Calculated properties

monoclinic Zr2Fe (C2/m)
functional: DFT (r2SCAN)
highest spin moment in any atom-centred sphere: 1.76 μB

orthorhombic Ti3Zn5 (Cmmm)
functional: DFT (r2SCAN)
highest spin moment in any atom-centred sphere: 0.82 μB

triclinic Ni2GaSeS2 (P1)
functional: DFT (r2SCAN)
highest spin moment in any atom-centred sphere: 1.16 μB
energy of the lowest competing magnetic order relative to the lowest altermagnetic order: -13 meV per magnetic atom

tetragonal NiPt6Sn (P4/mmm)
functional: DFT (r2SCAN)
highest spin moment in any atom-centred sphere: 1.32 μB

orthorhombic La2FeSbO7 (Imma)
functional: r2SCAN+U
highest spin moment in any atom-centred sphere: 4.04 μB
mean spin splitting ⟨ΔEs⟩ of the filled bands (topmost 1 eV): 0.056 eV
average spin splitting within 1 eV above the conduction band minimum: 0.021 eV
energy of the lowest competing magnetic order relative to the lowest altermagnetic order: 3.7 meV per magnetic atom

triclinic Cs3MnO3 (P-1)
functional: r2SCAN+U
highest spin moment in any atom-centred sphere: 3.14 μB

AgTeO4 (P-1)
functional: DFT (r2SCAN)
highest spin moment in any atom-centred sphere: 0.26 μB

Y2FeCuC (P4/mmm)
functional: DFT (r2SCAN)
highest spin moment in any atom-centred sphere: 1.92 μB

rhombohedral CrGeOS (R3m)
functional: r2SCAN+rVV10
highest spin moment in any atom-centred sphere: 2.28 μB

BaNiNpO6 (C2)
functional: r2SCAN+U
highest spin moment in any atom-centred sphere: 0.98 μB

VRh5Al4 (P4/mmm)
functional: DFT (r2SCAN)
highest spin moment in any atom-centred sphere: 1.32 μB

orthorhombic WCr3B2 (Fmm2)
functional: DFT (r2SCAN)
highest spin moment in any atom-centred sphere: 1.06 μB
mean spin splitting ⟨ΔEs⟩ of the filled bands (topmost 1 eV): 0.032 eV
average spin splitting within 1 eV above the conduction band minimum: 0.037 eV
energy of the lowest competing magnetic order relative to the lowest altermagnetic order: -4.9 meV per magnetic atom

monoclinic Eu(IO3)2 (C2/c)
functional: DFT (r2SCAN)
highest spin moment in any atom-centred sphere: 6.68 μB

hexagonal Ca3OsN3 (P6_3/m)
functional: DFT (r2SCAN)
highest spin moment in any atom-centred sphere: 0.53 μB

FeNbO4 (Pnc2)
functional: r2SCAN+U
highest spin moment in any atom-centred sphere: 4.00 μB
mean spin splitting ⟨ΔEs⟩ of the filled bands (topmost 1 eV): 0.058 eV
average spin splitting within 1 eV above the conduction band minimum: 0.033 eV
energy of the lowest competing magnetic order relative to the lowest altermagnetic order: 0.6 meV per magnetic atom

orthorhombic Mn5Rh6Si (Immm)
functional: DFT (r2SCAN)
highest spin moment in any atom-centred sphere: 3.94 μB